a shorted capacitor of polar (Pca21) HfO2 (001) between N-ended TiN(111) electrodes, 8 cation planes thick, rock-salt TiN strained to fit the film, abrupt single-domain model, polarization counted from cubic fluorite / r²SCAN+rVV10 (remark: this method missed its lab check; an electrode reconstructed; includes any change in the interface's bonding) / n-type SBH difference between polarization states (away from minus toward the electrode): -1.90 eV / λ_eff: -0.112 angstrom